Calculated properties

Formula	Space group	Functional	Orientationally averaged effective hole mass (harmonic average) [m_0]
Al6As5Sb	P3m1	DFT (LDA)	0.283